Computed values

With PBEsol ΔSCF on r2SCAN geometries, we obtain for a Si atom (bonded to 3 O at 1.63 to 1.68 Å and 1 N at 1.65 Å; bonded to the added N; 4.6 Å into the amorphous SiO2 from the electrode's outer plane) at N on O's site (4.4 Å into the amorphous SiO2 from the electrode's outer plane) in a stack of Ru(0001)/a-SiO2/Ru(0001) MIM structure with 1.1 added oxygen atoms per nm² (remark: atoms' shifts narrowly missed their lab check; one small model of the interface; the shift's zero is unsure by a few tenths of an eV; the frozen core made Si's shifts 12% too large in test molecules) a ΔBE(Si 2p) vs. the defect-free a-SiO2 average at 3–5.5 Å from the metal of -2.57 eV, a Si 2p ΔBE, initial-state part (ref. mean line 3–5.5 Å from the metal in defect-free a-SiO2) of -1.63 eV and a final-state term of ΔEB(Si 2p) relative to the mean EB at 3–5.5 Å from the metal in defect-free amorphous SiO2 of -0.94 eV.

With r2SCAN ΔSCF on HSE06 geometries, we obtain for a Si atom (bonded to 3 O at 1.59 to 1.62 Å and 1 N at 1.70 Å; bonded to the added O; 1.1 Å into the amorphous Si4O5N2 from the interface) at interstitial O (charge 0; 0.5 Å into the Si from the interface) in a stack of Si4O5N2 on Si(001) (remark: atoms' shifts narrowly missed their lab check; one small model of the interface; the frozen core made Si's shifts 12% too large in test molecules) a ΔEB(Si 2p) relative to the same atom in the defect-free system of 0.86 eV.

Calculations on a Si atom (bonded to 1 H at 1.50 Å and 4 O at 1.65 to 1.78 Å; bonded to the added H; 5.1 Å into the amorphous SiO2 from the other interface) at interstitial H (charge -1; 6.0 Å into the amorphous SiO2 from the interface) in a stack of SiO2 on Si(111) with PBEsol ΔSCF on HSE06 geometries (remark: atoms' shifts narrowly missed their lab check; one small model of the interface; the frozen core made Si's shifts 12% too large in test molecules; includes this model's interface dipole) yield a BE(Si 2p) − mean BE(Si 2p inside defect-free Si) of 1.63 eV, an initial-state part of ΔEB(Si 2p) w.r.t. the mean EB of interior sites in the Si with the defect absent of -0.39 eV and a Si 2p BE shift due to core-hole screening, relative to the mean line inside the Si in the absence of the defect of 2.02 eV.

Calculations on a Si atom (bonded to 4 O at 1.59 to 1.71 Å; 2.1 Å from the defect's centre; 1.7 Å into the amorphous SiO2 from the interface) at an O vacancy (charge +2; 0.3 Å into the amorphous Hf0.5Zr0.5O2 from the interface) in a stack of bilayer of a-Hf0.5Zr0.5O2 on top of a-SiO2 with r2SCAN ΔSCF on HSE06 geometries (remark: atoms' shifts narrowly missed their lab check; one small model of the interface; includes a wider rearrangement of the stack; atoms move off their sites; the frozen core made Si's shifts 12% too large in test molecules) yield a Si 2p core-electron binding energy shift (ΔCEBE), zeroed at the interior average of the amorphous SiO2 film without the defect of 1.42 eV.

With PBEsol ΔSCF on HSE06 geometries, we obtain for a Si atom (bonded to 3 Si at 2.39 to 2.44 Å; 0.0 Å from the defect's centre; 0.2 Å into the Si from the Si/SiO2 interface at the channel's upper face) at a Si dangling bond (backed by three Si) (charge -1; 0.2 Å into the Si from the Si/SiO2 interface at the channel's upper face) in a stack of Hf0.5Zr0.5O2/SiO2 on Si(001) (remark: atoms' shifts narrowly missed their lab check; one small model of the interface; the frozen core made Si's shifts 12% too large in test molecules) a ΔEB(Si 2p) relative to the same atom in the defect-free system of -1.24 eV, an initial-state Si 2p binding energy shift relative to the same atom in the defect-free structure of -0.99 eV and a core-hole screening contribution to the Si 2p shift with respect to the same atom in the absence of the defect of -0.25 eV.

Calculations on a Si atom (bonded to 1 F at 1.57 Å and 3 O at 1.60 to 1.61 Å; bonded to the added F; 5.6 Å into the amorphous SiO2 from the other interface) at an O vacancy with added F (charge +1; 5.7 Å into the amorphous SiO2 from the interface) in a stack of bilayer of a-SiO2 on top of a-InGaZnO4 with PBEsol ΔSCF on HSE06 geometries (remark: atoms' shifts narrowly missed their lab check; one small model of the interface; the frozen core made Si's shifts 12% too large in test molecules) yield a Si 2p core-electron binding energy shift (ΔCEBE), zeroed at the interior average of the amorphous SiO2 film without the defect of 0.33 eV, an initial-state Si 2p CLS vs. the mean line of the defect-free a-SiO2 interior of 0.18 eV and a final-state contribution to the Si 2p core-level shift relative to the mean line inside defect-free amorphous SiO2 of 0.15 eV.

With r2SCAN ΔSCF on HSE06 geometries, we obtain for a Si atom (bonded to 2 H at 1.48 to 1.49 Å, 1 O at 1.64 Å and 1 Ge at 2.39 Å; bonded to the added H; 0.1 Å into the amorphous SiO2 from the Si0.75Ge0.25/SiO2 interface at the channel's lower face) at interstitial H (charge +1; 1.4 Å into the amorphous SiO2 from the Si0.75Ge0.25/SiO2 interface at the channel's lower face) in a stack of HfO2/SiO2 on Si0.75Ge0.25(001) strained to Si (remark: atoms' shifts narrowly missed their lab check; one small model of the interface; the alloy is an ordered stand-in; not converged with the cell's size; the frozen core made Si's shifts 12% too large in test molecules; includes this model's interface dipole) a shift in the silicon 2p core-electron binding energy from its mean inside the pristine Si0.75Ge0.25 of 1.37 eV.

With LAK ΔSCF on r2SCAN geometries, we obtain for a Si atom (bonded to 3 O at 1.63 to 1.65 Å and 1 Si at 2.41 Å; 1.5 Å from the defect's centre; 3.0 Å into the amorphous SiO2 from the electrode's outer plane) at an O vacancy (3.9 Å into the amorphous SiO2 from the electrode's outer plane) in a stack of TaN(001)/a-SiO2/TaN(001) MIM structure with 4.0 added oxygen atoms per nm² (remark: atoms' shifts narrowly missed their lab check; one small model of the interface; the shift's zero is unsure by a few tenths of an eV; the frozen core made Si's shifts 12% too large in test molecules) a ΔBE(Si 2p) vs. the defect-free a-SiO2 average at 3–5.5 Å from the metal of -1.07 eV.

Calculations on an O-site vacancy adjacent to an interstitial H atom (V_O–H_i) in zircon (ZrSiO4) (charge +1, atom: Si with 1 H at 1.52 Å and 3 O at 1.61 Å, 1.5 Å from the defect) with r2SCAN ΔSCF (remark: such values missed their lab check; the H fills the vacancy; the frozen core may make Si's shifts 10 to 20% too large) yield a Si 2p BE shift vs. pristine crystal of 0.40 eV, an initial-state Si 2p binding-energy shift with respect to the pristine crystal of 0.53 eV and a final-state contribution to the Si 2p core-level shift relative to the perfect crystal of -0.13 eV.

Calculations on a Si atom (bonded to 4 N at 1.64 to 1.84 Å; 1.6 Å from the defect's centre; 3.9 Å into the amorphous Si3N4 from the interface) at an N dangling bond (backed by two Si) (charge -1; 4.4 Å into the amorphous Si3N4 from the interface) in a stack of SiO2-covered Si3N4 with HSE06 ΔSCF (remark: atoms' shifts narrowly missed their lab check; one small model of the interface; the frozen core made Si's shifts 12% too large in test molecules) yield a ΔEB(Si 2p) relative to the same atom in the defect-free system of -1.38 eV.

With PBEsol ΔSCF on HSE06 geometries, we obtain for a Si atom (bonded to 4 N at 1.72 to 1.82 Å; 3.0 Å from the defect's centre; 4.1 Å into the amorphous Si3N4 from the interface at the Ga face (0001) of GaN) at an N vacancy (charge +3; 5.1 Å into the amorphous Si3N4 from the interface at the Ga face (0001) of GaN) in a stack of Si3N4/GaN system (polar GaN orientations) (remark: atoms' shifts narrowly missed their lab check; one small model of the interface; includes a wider rearrangement of the stack; a lower structure may be missing; the frozen core made Si's shifts 12% too large in test molecules) a Si 2p core-electron binding energy shift (ΔCEBE), zeroed at the interior average of the amorphous Si3N4 film without the defect of 1.22 eV, an initial-state Si 2p CLS vs. the mean line of the defect-free a-Si3N4 interior of 1.30 eV and a final-state contribution to the Si 2p core-level shift relative to the mean line inside defect-free amorphous Si3N4 of -0.08 eV.

Calculations on a Si atom (bonded to 3 C at 1.87 to 1.90 Å and 1 S at 2.27 Å; bonded to the added S; 0.8 Å into the 4H-SiC from the interface at the Si face (0001) of 4H-SiC) at a Si dangling bond (backed by three C) with added SH (charge 0; 0.8 Å into the amorphous SiO2 from the interface at the Si face (0001) of 4H-SiC) in a stack of SiO2 on the polar faces of 4H-SiC with r2SCAN ΔSCF on HSE06 geometries (remark: atoms' shifts narrowly missed their lab check; one small model of the interface; the frozen core made Si's shifts 12% too large in test molecules) yield a ΔBE(Si 2p) vs. the interior average of defect-free 4H-SiC of 0.69 eV.

With HSE06 ΔSCF, we obtain for a Si atom (bonded to 3 O at 1.60 to 1.80 Å and 1 Hf at 3.02 Å; 1.2 Å from the defect's centre; 0.3 Å into the amorphous HfO2 from the SiO2/HfO2 interface nearest the channel's upper face) at an O vacancy (charge 0; 0.1 Å into the amorphous SiO2 from the SiO2/HfO2 interface nearest the channel's upper face) in a stack of (001) silicon with HfO2 over an interlayer of SiO2 (remark: atoms' shifts narrowly missed their lab check; one small model of the interface; the frozen core made Si's shifts 12% too large in test molecules; includes this model's interface dipole) a BE(Si 2p) − mean BE(Si 2p inside defect-free Si) of 2.16 eV.

Calculations on a Si atom (bonded to 3 O at 1.62 to 1.64 Å and 1 Si at 2.46 Å; 1.4 Å from the defect's centre; 3.1 Å into the amorphous SiO2 from the interface) at an O vacancy (charge 0; 1.8 Å into the amorphous SiO2 from the interface) in a stack of SiO2 on Si0.75Ge0.25(001) strained to Si with r2SCAN ΔSCF on HSE06 geometries (remark: atoms' shifts narrowly missed their lab check; one small model of the interface; the alloy is an ordered stand-in; the frozen core made Si's shifts 12% too large in test molecules) yield a ΔEB(Si 2p) relative to the same atom in the defect-free system of -1.00 eV.

Calculations on Pd on Si's site in zinc-blende SiGe in F-43m (an ordered alloy, charge -2, atom: Si with 4 Ge at 2.35 to 2.41 Å, 4.0 Å from the defect) with PBEsol ΔSCF on r2SCAN geometries (remark: such values missed their lab check; the ground state's spin is unsure; one k-point can split like atoms by about 0.3 eV; the frozen core may make Si's shifts 10 to 20% too large) yield a Si 2p BE shift vs. pristine crystal of -0.65 eV.

With r2SCAN ΔSCF on HSE06 geometries, we obtain for a Si atom (bonded to 1 H at 1.63 Å, 3 Ge at 2.36 to 2.53 Å and 1 Si at 2.37 Å; bonded to the added H; 6.2 Å into the Si0.5Ge0.5 from the Si0.5Ge0.5/SiO2 interface at the channel's upper face) at interstitial H (charge -1; 7.2 Å into the Si0.5Ge0.5 from the Si0.5Ge0.5/SiO2 interface at the channel's upper face) in a stack of HfO2/SiO2 on s-Si0.5Ge0.5(001) (pseudomorphic to Si) (remark: atoms' shifts narrowly missed their lab check; one small model of the interface; the alloy is an ordered stand-in; the frozen core made Si's shifts 12% too large in test molecules) a shift in the silicon 2p core-electron binding energy from its mean inside the pristine Si0.5Ge0.5 of -0.40 eV.

Calculations on Pt at a substitutional site adjacent to Te at a substitutional site (Pt_Si–Te_Si) in Si (charge +2, atom: Si with 3 Si at 2.33 to 2.35 Å and 1 Te at 2.59 Å, 2.6 Å from the defect) with r2SCAN ΔSCF (remark: such values missed their lab check; one k-point can split like atoms by about 0.3 eV; the frozen core may make Si's shifts 10 to 20% too large) yield a Si 2p BE shift vs. pristine crystal of 1.09 eV, an initial-state Si 2p binding-energy shift with respect to the pristine crystal of 1.16 eV and a final-state contribution to the Si 2p core-level shift relative to the perfect crystal of -0.07 eV.

With r2SCAN ΔSCF on HSE06+D3(BJ) geometries, we obtain for a Si atom (bonded to 3 O at 1.63 to 1.65 Å and 1 Si at 2.43 Å; 1.4 Å from the defect's centre; 7.1 Å into the amorphous SiO2 from the interface) at an O vacancy (charge 0; 7.6 Å into the amorphous SiO2 from the interface) in a stack of amorphous SiO2 on monolayer MoS2 (remark: atoms' shifts narrowly missed their lab check; one small model of the interface; the frozen core made Si's shifts 12% too large in test molecules) a ΔEB(Si 2p) relative to the same atom in the defect-free system of -0.70 eV.

Calculations on a Si atom (bonded to 3 O at 1.64 to 1.66 Å and 1 Si at 2.51 Å; 1.3 Å from the defect's centre; 3.7 Å into the amorphous SiO2 from the interface) at an O vacancy (charge 0; 4.5 Å into the amorphous SiO2 from the interface) in a stack of SiO2/strained-Si0.5Ge0.5(001) (in-plane lattice constant of Si) with PBEsol ΔSCF on HSE06 geometries (remark: atoms' shifts narrowly missed their lab check; one small model of the interface; the alloy is an ordered stand-in; a final state kept from drawing electrons into an empty level; the frozen core made Si's shifts 12% too large in test molecules; includes this model's interface dipole) yield a shift in the silicon 2p core-electron binding energy from its mean inside the pristine Si0.5Ge0.5 of 3.68 eV, a silicon 2p chemical shift excluding final-state screening, referred to the average photoemission line inside the Si0.5Ge0.5 without the defect of 1.84 eV and a Si 2p final-state shift vs. the average peak position in the interior of the pristine Si0.5Ge0.5 of 1.84 eV.

Calculations on a Si atom (bonded to 4 N at 1.71 to 1.87 Å; 1.9 Å from the defect's centre; 1.2 Å into the amorphous Si3N4 from the interface at the N face (000-1) of Al0.25Ga0.75N) at an N dangling bond (backed by two Ga and one Al) (charge -1; 0.7 Å into the Al0.25Ga0.75N from the interface at the N face (000-1) of Al0.25Ga0.75N) in a stack of Si3N4/Al0.25Ga0.75N system (polar Al0.25Ga0.75N orientations) with HSE06 ΔSCF (remark: atoms' shifts narrowly missed their lab check; one small model of the interface; the defect has rebonded away from its first site; the frozen core made Si's shifts 12% too large in test molecules) yield a Si 2p core-electron binding energy shift (ΔCEBE), zeroed at the interior average of the amorphous Si3N4 film without the defect of -0.56 eV.

Calculations on a Si atom (bonded to 3 N at 1.64 to 1.85 Å and 1 O at 1.66 Å; 0.0 Å from the defect's centre; 3.6 Å into the amorphous Si2N2O from the interface) at a Si dangling bond (backed by two N and one O) (charge +1; 3.6 Å into the amorphous Si2N2O from the interface) in a stack of Si(001)–Si2N2O interface with r2SCAN ΔSCF on HSE06 geometries (remark: atoms' shifts narrowly missed their lab check; one small model of the interface; the frozen core made Si's shifts 12% too large in test molecules; includes this model's interface dipole) yield a BE(Si 2p) − mean BE(Si 2p inside defect-free Si) of 4.04 eV.

Calculations on Al at a substitutional site adjacent to Si at a substitutional site (Al_C–Si_C) in diamond (C) (charge +1, atom: Si with 3 C at 1.79 Å and 1 Al at 2.22 Å, part of the defect) with PBEsol ΔSCF on r2SCAN geometries (remark: such values missed their lab check; one k-point can split like atoms by about 0.3 eV; the frozen core may make Si's shifts 10 to 20% too large) yield a Si 2p core-level shift with respect to Si_C in the 0 charge state of 1.55 eV.

With PBEsol ΔSCF on r2SCAN geometries, we obtain for a Si atom (bonded to 3 O at 1.66 to 1.74 Å and 1 Ti at 2.78 Å; 1.2 Å from the defect's centre; 2.6 Å into the amorphous SiO2 from the electrode's outer plane) at an O vacancy (1.9 Å into the amorphous SiO2 from the electrode's outer plane) in a stack of TiN(001)/a-SiO2/TiN(001) MIM structure with 1.7 added oxygen atoms per nm² (remark: atoms' shifts narrowly missed their lab check; one small model of the interface; the frozen core made Si's shifts 12% too large in test molecules) a ΔEB(Si 2p) relative to the same atom in the defect-free system of -1.29 eV, an initial-state Si 2p binding energy shift relative to the same atom in the defect-free structure of -0.52 eV and a core-hole screening contribution to the Si 2p shift with respect to the same atom in the absence of the defect of -0.77 eV.

With HSE06 ΔSCF, we obtain for a Si atom (bonded to 3 O at 1.60 to 1.97 Å and 1 Si at 2.39 Å; 0.9 Å from the defect's centre; 2.0 Å into the amorphous SiO2 from the interface at the N face (000-1) of GaN) at an O vacancy (charge 0; 2.7 Å into the amorphous SiO2 from the interface at the N face (000-1) of GaN) in a stack of SiO2/GaN system (polar GaN orientations) (remark: atoms' shifts narrowly missed their lab check; one small model of the interface; the frozen core made Si's shifts 12% too large in test molecules) a ΔEB(Si 2p) relative to the same atom in the defect-free system of 0.11 eV.

With HSE06 ΔSCF on r2SCAN geometries, we obtain for In-site Cd adjacent to In-site Si (Cd_In–Si_In) in InP (charge 0, atom: Si with 4 P at 2.26 to 2.30 Å, part of the defect) (remark: such values missed their lab check; one k-point can split like atoms by about 0.3 eV; the frozen core may make Si's shifts 10 to 20% too large) a Si 2p core-level shift with respect to Si_In in the +1 charge state of -0.30 eV.

With PBEsol ΔSCF on HSE06 geometries, we obtain for a Si atom (bonded to 3 Si at 2.35 to 2.37 Å and 1 Ge at 2.40 Å; 2.4 Å from the defect's centre; 7.6 Å into the Si0.75Ge0.25 from the other interface) at interstitial H (charge -1; 7.7 Å into the Si0.75Ge0.25 from the interface) in a stack of pseudomorphic Si/Si0.75Ge0.25(001) (remark: atoms' shifts narrowly missed their lab check; one small model of the interface; the frozen core made Si's shifts 12% too large in test molecules) a ΔEB(Si 2p) relative to the same atom in the defect-free system of -0.28 eV, an initial-state Si 2p binding energy shift relative to the same atom in the defect-free structure of -0.28 eV and a core-hole screening contribution to the Si 2p shift with respect to the same atom in the absence of the defect of 0.00 eV.

With r2SCAN ΔSCF, we obtain for Y-site Ge adjacent to Y-site Si (Ge_Y–Si_Y) in cubic Y2O3 (charge 0, on the Y site with 6 O at 2.25 to 2.33 Å and the Y site with 6 O at 2.28 Å, atom: Si with 4 O at 1.65 to 1.69 Å, part of the defect) (remark: such values missed their lab check; the frozen core may make Si's shifts 10 to 20% too large) a Si 2p core-level shift with respect to Si_Y in the +1 charge state of -0.45 eV, a Si 2p initial-state CLS vs. Si_Y (q = +1) of -0.46 eV and a final-state component of the Si 2p CLS (vs. Si_Y with q = +1) of 0.01 eV.

Calculations on a Si atom (bonded to 3 Si at 2.33 to 2.35 Å and 1 Ge at 2.39 Å; 3.2 Å from the defect's centre; 6.3 Å into the Si0.5Ge0.5 from the interface) at interstitial H (charge +1; 8.3 Å into the Si0.5Ge0.5 from the interface) in a stack of heteroepitaxial Si0.5Ge0.5 on Si(001) constrained to the substrate's in-plane lattice constant with HSE06 ΔSCF (remark: atoms' shifts narrowly missed their lab check; one small model of the interface; the frozen core made Si's shifts 12% too large in test molecules) yield a ΔEB(Si 2p) relative to the same atom in the defect-free system of 0.35 eV.

With PBEsol ΔSCF on r2SCAN geometries, we obtain for Si-site Ga adjacent to a C-site vacancy (Ga_Si–V_C) in 4H-SiC in P63mc (4H polytype, charge +1, on the C site with 4 Si at 1.89 Å and the Si site with 4 C at 1.89 to 1.90 Å, atom: Si with 3 C at 1.86 Å, 2.0 Å from the defect) (remark: such values missed their lab check; the frozen core may make Si's shifts 10 to 20% too large) a Si 2p binding energy shift with respect to the corresponding site in the pristine bulk of 0.55 eV and a Si 2p XPS chemical shift vs. the mean of all silicon sites in the defect-free crystal of 0.57 eV.